Computed values

| compound | system | functional | remark | quadrupole coupling C_Q of ¹⁷O [MHz] | field-gradient asymmetry η |
|---|---|---|---|---|---|
| low-density a-InGaZnO4 model with ρ = 4.75 g·cm⁻³ | O atom (bonded to 1 In, 1 Ga and 1 Zn; 2.72 Å from the defect) at an O vacancy (charge 0; the missing O was bonded to 2 In, 1 Ga and 1 Zn; nearest metals Zn at 1.8 Å, Ga at 1.9 Å, In at 2.6 Å, In at 2.6 Å and Ga at 3.3 Å) | r2SCAN | such values missed their lab check; a learned potential made the glass; the sign means little, as η is near 1 | 3.99 | 0.98 |